First-principles data

Ag3SbO4 (space group P4122)
functional: DFT-HSE06
calculated energy gap: 1.18 eV

Sc2MoO6 (space group #136)
functional: DFT-HSE06
calculated energy gap: 3.16 eV